* Hf2TiO5 [Cmc21], at 8 GPa: r²SCAN (remark: doubtful: the cell's symmetry or starting geometry may have kept it from a lower structure) calculated bandgap energy 0.00 eV
* Al2MgSe4 [#39]: GGA-PBEsol hole conductivity effective mass (directional harmonic mean) 1.013 m_e, energy difference ΔE with respect to the I-4 ordered configuration 17.98 meV per atom
* B2 PdMn [#221], (001) biaxial strain, ε = -1.2%: OFR2 (remark: not the ground state) magnetic moment per atom 2.24 μB/atom
* Y2Ba2O5 [#14], in the Ba2Bi2O5 lattice: r²SCAN (remark: doubtful: a control may not isolate what it is meant to, or may not be quite as described) median photon energy hν for optical transitions 8.052 eV
* Pd3MoSi5 [#156]: r2SCAN+rVV10 mean atomic volume 16.0 Å³/atom
* VBaNaF6 [#149], (0001) biaxial strain, ε = +0.5%: GGA-PBEsol mean atomic volume 16.4 Å³/atom
* SnIn3Pd12 [#123]: r2SCAN+rVV10 heat of formation -0.50 eV per atom
* Ga2BPAs2 [Imm2], +3% biaxial strain in the (001) plane: vdW-DF-cx (remark: doubtful: the gap is so narrow that the bands may be inverted) electron effective mass m* 0.30 m_e
* PtWS4 [#164]: LDA electronic density of states near the Fermi level (within about 0.2 eV) 0.196 states/eV per atom
* NbBaP2O8 [#164], [0001]–[1-100] shear strain: +3.38%: GGA-PBEsol E(ε) − E(0) 2.133 meV per atom, shear stress τ 1.352 GPa
* Ru4ZrTi3 [#12], in the Hf3ZrRu4 lattice: r²SCAN mean nearest-neighbour distance 2.745 Å, average nearest-neighbor distance at the 8-coordinate Ti site 2.794 Å
* PbS2 [#62]: HSE06 calculated bandgap energy 0.98 eV
* Ni3Co3Fe [#176]: EAM (force field) wavenumber of the lowest-lying optical phonon at the Brillouin zone centre (negative if imaginary) 127.4 1/cm
* MnAl2TiO6 [R3], +0.5% biaxial strain in the (0001) plane: HSE06 (remark: not the ground state) cell length a 4.994 Å, c-axis lattice parameter 13.25 Å, mass per unit volume 4.399 g/cm³, mean nearest-neighbour distance 1.903 Å, distance from oxygen to the closest atom in its first coordination shell 1.855 Å, maximum distance from O to its first-shell neighbors 2.322 Å
* SrWF6 [Fm-3m], started as Fm-3m: PET-MAD-S 1.6 (machine-learned potential) B0 52 GPa
* MnS6F2 [#12], ferromagnetic configuration: rev-vdW-DF2 heat of formation -0.71 eV per atom
* B5AlN4As2 [#146], in the B5AlN4P2 lattice: GGA-PBEsol optical absorption threshold at 10 per micron 2.847 eV, reflectivity at 589 nm 26.70 %, RI at 589 nm 3.138, extinction coefficient at 589 nm 0.046, RI at 193 nm 2.849, extinction coefficient at 193 nm 1.543
* pyrite-type SiN2: r²SCAN mean atomic volume 7.3 Å³/atom
* CdZnCu2Pt4Sc8 [#10], (001) biaxial strain, ε = -2.4%: GGA-PBEsol electronic density of states near the Fermi level (within about 0.4 eV) 0.659 states/eV per atom, E(ε) − E(0) 12.09 meV per atom, mean biaxial stress (tension positive) -4.728 GPa
* Ni3CoFe [#160]: GGA-PBEsol magnetic moment per atom 1.19 μB/atom
* AgAuTi [#107], in the ScAuAg lattice: r²SCAN mean nearest-neighbour distance 2.878 Å, average nearest-neighbor distance at the 10-coordinate Ti site 2.907 Å
* NiSi2P3 [Cm]: r²SCAN heat of formation -0.27 eV per atom
* Co2SiGe [Cm], +0.8% uniaxial strain along [001]: r²SCAN mean atomic volume 12.2 Å³/atom
* AlGaN2 [#12]: WC electron effective mass m* 0.32 m_e